Computed values

gas-phase Al(SH)⁺ production via e⁻ + Al(SH)2 → Al(SH)⁺ + SH + 2e⁻ by PBE0-D3(BJ)//ωB97X-D3(BJ) (remark: not checked against measurements) => thermochemical threshold Eth(0 K) 10.86 eV